Computed values

We ran rVV10 on a 2D slab of InSb₃S₆ (space group P2₁/m, monoclinic) (1L) and found that its CBM effective mass is 0.40 mₑ.
When the Na₂Nb₂Se₃S (112̄0) surface (space group P3m1, trigonal) (7.0 Å slab) is calculated with r2SCAN, the workfunction is 3.68 eV.
When the Co₂PdNi₃ (010) surface (space group C2/m, monoclinic) (11.4 Å slab) is calculated with r2SCAN (remark: doubtful), the electronic DOS in a window of about ±0.2 eV centered on the Fermi energy is 0.917 states/eV per atom.
We ran GLLB-SC on the Al₂Se₃ (110) surface (space group Imm2, orthorhombic) (14.5 Å slab) and found that its calculated direct gap Eg,dir is 4.236 eV. Measurements on bulk Al2Se3 (defect wurtzite, P63mc) find a band gap of 3.1 eV (300 K).
When the ScNbO₄ (110) surface (space group C2/m, monoclinic) (11.1 Å slab) is calculated with LDA (remark: doubtful: it includes the strain energy of another functional's geometry), the surface energy σ is 0.88 J/m².
When ScTi₂Ru₃ (space group P4/mmm, tetragonal) is calculated with r²SCAN+rVV10, the electronic DOS in a window of about ±0.4 eV centered on the Fermi energy is 0.389 states/eV per atom.
We ran r2SCAN on hafnium on the calcium site (next to 6 Ba and 6 Ca) in Ba₂Ca₇ (space group P3̄1m, trigonal) (14.3% Hf doping) and found that its a-axis lattice constant is 6.757 Å, its c-axis length is 9.597 Å, its avg. dopant–NN distance (12 neighbors) is 3.877 Å and its atomic volume change ΔΩ/Ω0 is -11.23 %.
When a neutral palladium vacancy (8-fold site) in Sc₂ZrPd₃ (space group P4/mmm, tetragonal) (24 atoms per supercell, pure elements as reference) is calculated with N12 (remark: doubtful: it includes the strain energy of another functional's geometry), the formation enthalpy is 2.48 eV.
We ran r2SCAN on the VNi (100) surface (space group P4/nmm, tetragonal) (8.8 Å slab) and found that its surface energy σ is 2.99 J/m².
We ran LDA on Rh₂CoAl₄ (space group P4/mmm, tetragonal) and found that its electronic DOS in a window of about ±0.4 eV centered on the Fermi energy is 0.475 states/eV per atom.
We ran PET-MAD-S 1.6 (machine-learned potential) on Sc₂LiAgHf₂Se₈ (space group Imm2, orthorhombic) and found that its volume per atom is 24.6 A^3/atom.
When the LiVSe₂ (112̄0) surface (space group R3m, rhombohedral) (13.4 Å slab) is calculated with PBEsol, the EA is 4.26 eV.
We ran PBEsol on MgCdZn₂S₄ (space group I4̄2m, tetragonal) and found that its elastic stiffness c33 is 93.03 GPa, its elastic stiffness c44 is 33.08 GPa, its highest phonon frequency at q = 0 for the cell used in the calculation is 371.2 cm-1, its VRH Poisson's ratio is 0.342, its vL (polycrystal) is 5.112 km s⁻¹ and its shear sound speed (polycrystalline) is 2.504 km s⁻¹.
When Si substituting for B in CrGaB2O6 (space group R-3) (1 in 8) is calculated with PBEsol+U, the total magnetization of the cell is 13 μB and the maximum local spin moment is 3.367 μB.
When a neutral Sb vacancy in Fe5Sb4 (space group I4/m) (27-atom cell) is calculated with PBEsol+DMFT, the max. long-lived d moment (PM state) is 2.010 μB and the largest instantaneous d-shell moment m_inst is 2.443 μB.
We ran r2SCAN on a (100) film of Y2Ge3N4O3 (about 8 Å thick (on the ordered crystal's own axes), with Sb for the outermost N) and found that its VBM depth below vacuum is 4.17 eV.